Calculated properties

HSE06-D3(BJ)//r2SCAN+rVV10 gives the etch step *OH + *OH → *O + H2O(g) (H2O forming from OH and a neighbouring OH; once the site has reacted with 2 HBr) on clean α-Al2O3(1-102) surface (computational cell spanning 1.22 nm² in the surface plane) (remark: the initial surface may have a lower form) a calculated gap of the thin slab with its surface states (before the step) of 5.42 eV, a highest occupied level of the slab (before the step, relative to vacuum) of -8.00 eV and a lowest unoccupied level of the slab (before the step, relative to vacuum) of -2.58 eV. r2SCAN ΔSCF on r2SCAN+rVV10 geometries predicts that an O atom (bonded to H and C; donating an H bond to O) of intact adsorbed acetylacetone (enol) on bare zinc-blende ZnS(110) (adsorbate coverage of 0.82 per nm²) (remark: its lab check passed, but had no case like this) has a core-level O 1s binding energy (from the vacuum level of the adsorbate-free surface, calibrated to one measured line) of 539.25 eV. HSE gives C on O's site next to Mg on Hf's site in monoclinic HfO2 (space group P21/c) (charge 0, spin 1, on the O site with 3 Hf at a mean 2.08 Å, about C1 symmetry, nucleus: O with 4 Hf at 2.10 to 2.28 Å, 2.59 Å from the atom with the most spin) (remark: the ground state is unsure) an isotropic ¹⁷O hyperfine coupling a of -13.4 MHz, an axial ¹⁷O hyperfine coupling b (A∥ = a + 2b) of -3.08 MHz, a quadrupole coupling eQVzz/h of ¹⁷O of -0.96 MHz, a field-gradient asymmetry η of 0.31, a net spin on the atom (in its Voronoi cell) of 0.045 electrons and a net s spin on the atom (in its PAW sphere) of 0.003 electrons. optB88-vdW//rev-vdW-DF2 predicts that the decomposition of surface-bound Al(CH2CHCH2)(CH3) to surface-bound Al(CH2CHCH2) and CH3 on aluminum-terminated Ni2Al3(10-11) (remark: this method puts whole depositions too far uphill) has a reaction energy (each species adsorbed separately) of -0.23 eV. transition-state theory on HSE06-D3(BJ)//r2SCAN+rVV10 predicts that the etch step (*Si)SiBr3 + Br(g) → *Si• + SiBr4(g) (Br• breaking the last Si-Si back bond; once the site has reacted with 2 HBr) on mono-H-terminated Si(111), one H per top-layer Si (simulation cell with a 1.15 nm² cross-section parallel to the surface) (remark: this method missed its lab check on barriers; its electronic state is in doubt; semilocal DFT tends to lower or remove radicals' barriers; the path was followed in a higher electronic state; without the halogen atom's spin-orbit coupling) has a log10 of the rate of crossing the barrier in s⁻¹ (from the gas at 1 Torr, per free site, 25 °C) of -4.5, a log10 of the rate of crossing the barrier in s⁻¹ (from the gas at 1 Torr, per free site, 250 °C) of -0.8 and a log10 of the rate of crossing the barrier in s⁻¹ (from the gas at 1 Torr, per free site, 600 °C) of 1.3. HSE06-D3(BJ)//r2SCAN+rVV10 with a ωB97M-V cluster correction predicts that the reaction O-Sn(NMe2)3* + H2S → O-Sn(NMe2)2(SH)* + HNMe2 (co-reactant's ligand exchange; following O-H* + Sn(NMe2)4 → O-Sn(NMe2)3* + HNMe2; the grafted Sn is bonded to one O of the surface) on α-cristobalite SiO2(101) slab with 4.9 single Si–OH groups per square nanometer of surface (calculated in a cell of 1.63 square nanometers) (remark: r2SCAN+rVV10 missed its lab check on barriers) has an activation barrier (from an intermediate) of 0.25 eV, a transition-state energy (relative to the separated reactants) of -0.29 eV, a reverse barrier (largest rise from a minimum to a saddle) of 0.36 eV and an overall barrier (largest rise from any state to a later one, desorption included) of 0.25 eV. LAK on r2SCAN geometries gives ZnTe (F-43m) with In on 1.56% of the Zn sites (2.8×10²⁰ cm⁻³) (periodic array of neutral dopants, at the undoped r2SCAN+rVV10 lattice, no spin-orbit coupling) (remark: not checked against measurements) a shift of the valence band edge on doping (aligned at the host's cores) of 0.001 eV, a spectral weight kept by the valence band edge of 99 %, a share of the valence band edge on In of 0.2 %, a spin splitting of the valence band edge (minority minus majority) of 0.006 eV, a shift of the conduction band edge on doping (aligned at the host's cores) of -0.019 eV and a spectral weight kept by the conduction band edge of 68 %. HSE predicts that interstitial O near the interface of SiO2 on 4H-SiC(1-100) (0.0 Å into the 4H-SiC from interface 2, bonded to 1 C + 1 Si at charge +1, bonded to 2 Si at charge -2) (remark: one site in one model; a metastable level; its rebonding leaves an atom further out short of a bond; the defect moves or rebonds away from this site; its depth differs with its charge; this method missed its lab check) has a transition level above valence band of 4H-SiC (-1/-2) of 2.22 eV, a transition level below conduction band of 4H-SiC (-1/-2) of 0.91 eV, a transition level above valence band of amorphous SiO2 (-1/-2) of 4.72 eV and a transition level below conduction band of amorphous SiO2 (-1/-2) of 2.75 eV. LDA gives a parallel bilayer of GaSe-type InS on SnSe2 sliding from AbC AbbA to AbC BccB stacking (bottom-up stacking notation, uppercase anions, strained into a commensurate 1×1 cell) (remark: not checked against measurements; the LDA lacks long-range dispersion) an interlayer binding energy (in AbC AbbA stacking) of 10.96 meV/Å². LAK on r2SCAN geometries predicts that an In atom (bonded to 5 O; 3.42 Å from the defect) at interstitial H (charge -1; as H on metal; nearest metals Ga at 1.5 Å, Ga at 2.3 Å, Ga at 2.9 Å, Ga at 3.3 Å and In at 3.4 Å) in amorphous In-Ga oxide (In:Ga = 1:5) (remark: such values missed their lab check, which had only other elements; a learned potential made the glass; usually not the lowest form at this charge) has a quadrupole coupling C_Q of ¹¹⁵In of 258 MHz. PBE0-D3(BJ)//ωB97X-D3(BJ) predicts that the gas-phase dissociation SbCl3(NHMe2) → SbCl3 + HNMe2 (remark: not checked against measurements) has a bond dissociation energy at 0 K of 0.64 eV. PBE0-D3(BJ)/SMD//B3LYP-D4 gives the Si–Si bond-breaking reaction of HF2⁻ with Si(OH)3-Si(OH)3, a cluster model for silicon, in water (3 additional explicit water molecules, 1 M etchant, associative mechanism) (remark: this method missed its lab check) a Gibbs energy barrier at 25 °C (largest rise from the reactants or any minimum reached first) of 73.7 kJ/mol and a log10 of the Eyring rate per bond in s⁻¹ (25 °C, 1 mol/L of etchant) of -0.1. r²SCAN predicts that diffusion of the pair of substitutional Ti and a vacancy on Al sites in bulk Al3Sc (remark: this method missed its lab check; not relaxed in its magnetic state) has a migration barrier of 1.16 eV. GGA-PBEsol gives the band of the antisymmetric C-H stretch of CH3 bonded to C (4 modes per cell) at the reacting site before the step ZnEt* → Zn* + Et* (earlier: ZnEt2 dissociates at its bond to Et) on uncovered (111) face of iridium (cell covering 1.0 square nanometres) a mean length of the stretching bonds of 1.108 Å. rev-vdW-DF2 predicts that the transition state for diffusion of P into the Si-terminated C49-TiSi2(021) surface (axes a < c < b, 1.2 P atoms/nm², between its most stable site on the surface and that up to 2.37 Å deep) (remark: the real surface would probably be partly covered by its own adatoms; the saddle leads to a state with a displaced host atom) has a largest displacement of a host atom of 1.32 Å and a strain energy of the host lattice of 3.19 eV. ωB97X-D3(BJ) gives an oxidative-addition intermediate in the homogeneous gas reaction between RhCl3 and GeH4 that produces RhH(GeH3)Cl3 (total spin 0, having both the existing and the new bonds) a Ge-H distance (bond that the reaction breaks) of 1.63 Å, a Ge-H Mayer bond order (bond that the reaction breaks) of 0.52, a Rh-Ge distance (bond that the reaction forms) of 2.86 Å, a Rh-Ge Mayer bond order (bond that the reaction forms) of 0.27, a Rh-H distance (bond that the reaction forms) of 1.71 Å and a Rh-H Mayer bond order (bond that the reaction forms) of 0.41. harmonic transition-state theory on r2SCAN+rVV10//rev-vdW-DF2 gives the reaction AlH3(N(CH3)3)* → AlH3* + N(CH3)3* on Mo(110) precovered with 2.9 (CH3)3CN per nm² (1.75 nm² of surface per periodic cell) (remark: the same calculation in rev-vdW-DF2 missed its lab check on clean surfaces' barriers; it may split as it lands; only an estimate, as no saddle converged; may be too fast, as any rise to the separated fragments isn't counted) a log10 of the forward rate constant in s⁻¹ (200 °C) of 1.2, a log10 of the forward rate constant in s⁻¹ (300 °C) of 3.6 and a log10 of the forward rate constant in s⁻¹ (400 °C) of 5.4. HSE predicts that a Nb-for-In substitution in AlIn3As4 (space group P-43m, #215) (ordered phase of the alloy) (remark: a charge may not be stable) has a highest stable charge of 2 e. rev-vdW-DF2 gives Ni(CO)4 on Si-terminated NiSi2(111) with 5.2 preadsorbed CO per nm² (1.15 nm² of surface per periodic cell) a net Bader charge on the adsorbate of -0.03 e, a work function change on adsorption of -0.11 eV and a highest harmonic wavenumber of the adsorbate of 2097 cm-1. PBE0-D3(BJ)/SMD//B3LYP-D4 with 12 explicit outer waters predicts that the acid dissociation [Sn(CH3N5)(OH)(H2O)2]⁺ ⇌ [Sn(CH2N5)(OH)(H2O)2] + H⁺ in water (ligand, in any protonation state: 5-aminotetrazolate) (remark: the same calculation in ωB97M-V/SMD missed its lab check; the method's mean absolute error on like measurements is 2.2 log units) has a pKa at 25 °C of 0.9. HSE06 on r2SCAN geometries predicts that a Ga atom (bonded to 4 O; 3.66 Å from the defect) at interstitial H (charge +1; as a hydroxyl; nearest metals Zn at 2.4 Å, Ga at 2.5 Å, Zn at 2.5 Å, In at 2.9 Å and In at 3.1 Å) in amorphous In-Ga-Zn oxide (In:Ga:Zn = 3:2:1) (remark: such values missed their lab check; a learned potential made the glass; the sign means little, as η is near 1) has a quadrupole coupling C_Q of ⁷¹Ga of -11.0 MHz. transition-state theory on PBEsol with r2SCAN+rVV10's prefactor predicts that a single Co adatom on Cu(100) with 0.25 ML Pt substituted into the top layer (remark: not checked against measurements; the added element's arrangement is assumed) has a rate per path of hopping in the easiest direction (25 °C) of 0.11 s⁻¹, a rate per path of hopping in the easiest direction (100 °C) of 60 s⁻¹, a rate per path of hopping in the easiest direction (250 °C) of 74000 s⁻¹ and a rate per path of hopping in the easiest direction (400 °C) of 3.9e+06 s⁻¹. r2SCAN+rVV10 predicts that 1L H-WTe2 on polar 1L Ga2S3 (α-In2Se3 type) (1×1 on 1×1 cells, the polar layer strained to fit, the polar layer's dipole towards H-WTe2, which lies on its fourfold side) (remark: not checked against measurements) has a valence band offset (H-WTe2's edge minus the polar layer's) of 0.549 eV, a valence band edge of H-WTe2 relative to the vacuum below the polar layer of -6.507 eV, a conduction band offset (H-WTe2's edge minus the polar layer's) of -0.342 eV and a conduction band edge of H-WTe2 relative to the vacuum below the polar layer of -5.325 eV. r²SCAN predicts that self-trapped holes (a peroxide at charge +2) in amorphous In-Ga-Zn oxide (In:Ga:Zn = 2:1:2) (site: O at the VBM (atoms within a few Å), original neighbours Zn 1.91 Å, Zn 1.95 Å, In 2.04 Å, Zn 2.22 Å) (remark: a learned potential made the glass; not checked against measurements, and a related check on crystals missed; a single hole may be bound too weakly; one site in one model; the holes would rather be in the valence band) has a transition level below conduction band (+2/+1) of 1.34 eV and a transition level above valence band (+2/+1) of -0.06 eV.